Within SevenNet-l3i5 (machine-learned potential), cesium chloroplatinate (Cs2PtCl6) in #225 (ε_[001] = -1.5%, uniaxial) is found to have a ΔE vs. the undeformed cell of 0.204 meV/atom and a uniaxial stress (+ tensile, − compressive) of -0.132 GPa. Within DFT-r2SCAN, ordered Al0.75In0.25N in #8 (ε_[010] = +0.75%, uniaxial) is found to have a ΔE vs. the undeformed cell of 0.537 meV/atom and a uniaxial stress (+ tensile, − compressive) of 2.098 GPa. Sr2ZrTiO6 in Fm-3m (+1% uniaxial strain along [111]) was studied in rigid-ion Morse (force field), where its ΔE vs. the undeformed cell equals 0.967 meV/atom and its uniaxial stress (+ tensile, − compressive) equals 2.363 GPa. ordered Si0.5Sn0.5 in #8 (ε_[010] = -3%, uniaxial) was studied in SevenNet-l3i5 (machine-learned potential), where its ΔE vs. the undeformed cell equals 5.428 meV/atom and its uniaxial stress (+ tensile, − compressive) equals -2.104 GPa. Sc5In2N7 in #12 (under biaxial strain of -1.5% in the (001) plane) was studied in PET-OMat-S (machine-learned potential), where its ΔE vs. the undeformed cell equals 6.987 meV/atom and its average in-plane stress (σ_xx + σ_yy)/2 (tensile > 0) equals -6.359 GPa. Within GFN1-xTB (tight binding), In3Ga2AlN6 in P3m1 (+4.5% shear strain between [11-20] and [1-100]) is found to have a ΔE vs. the undeformed cell of 3.430 meV/atom and a τ of 1.691 GPa. Co6PtNi in P-6m2 (+1% uniaxial strain along [11-20]) was studied in EAM (force field), where its ΔE vs. the undeformed cell equals 0.516 meV/atom and its uniaxial stress (+ tensile, − compressive) equals 1.459 GPa. Within PBE+D3(BJ), LuScO2Br2 in #99 (under biaxial strain of -3.6% in the (001) plane) is found to have a ΔE vs. the undeformed cell of 31.90 meV/atom and an average in-plane stress (σ_xx + σ_yy)/2 (tensile > 0) of -7.984 GPa. CoPd in R-3m (-1.5% biaxial strain in the (10-10) plane) was studied in MACE-MPA-0 (machine-learned potential), where its ΔE vs. the undeformed cell equals 6.306 meV/atom and its average in-plane stress (σ_xx + σ_yy)/2 (tensile > 0) equals -5.120 GPa. Within DFT-PBE, GeSi2N4 in Pm (+1% uniaxial strain along [010]) is found to have a ΔE vs. the undeformed cell of 1.461 meV/atom and a uniaxial stress (+ tensile, − compressive) of 4.275 GPa. ordered Hg0.25Zn0.75S0.75Te0.25 in #8 (ε_[001] = +1.5%, uniaxial) was studied in DFT-PBEsol, where its ΔE vs. the undeformed cell equals 0.906 meV/atom and its uniaxial stress (+ tensile, − compressive) equals 0.864 GPa. Within rigid-ion Morse (force field), MgZn2O3 in #156 (biaxially strained by +1.5% in the (0001) plane, cell otherwise fixed) is found to have a ΔE vs. the undeformed cell of 5.174 meV/atom and an average in-plane stress (σ_xx + σ_yy)/2 (tensile > 0) of 4.518 GPa.